Calculated properties

Within HSE06+D3(BJ), InGa3Te3S [P3m1] is found to have a theoretical max. energy gap near E_F of 0.898 eV and a theoretical HOMO-LUMO energy gap ΔE_HL of 0.898 eV.
The neutral point defect V(Pb) in CsPbIrH6 [P3m1] (72-atom simulation cell) was studied in DFT (LDA), where its theoretical max. energy gap near E_F equals 1.060 eV and its theoretical HOMO-LUMO energy gap ΔE_HL equals 0.000 eV.
Pb7Se5Te2 [C2/m] was studied in DFT (LDA), where its theoretical max. energy gap near E_F equals 0.368 eV and its theoretical HOMO-LUMO energy gap ΔE_HL equals 0.368 eV.
Within hybrid DFT (HSE06), Ag2CdGeTe4 [I-4] (remark: doubtful) is found to have a theoretical max. energy gap near E_F of 0.794 eV.